compound & symmetry & system & method & computed band gap [eV] & measured \\
\hline
rutile TiO2 & P42/mnm & +0.75% biaxial strain in the (001) plane & GW (G₀W₀@PBE) & 3.24 & unstrained TiO2 (rutile, P42/mnm): band gap = 3.0 eV \\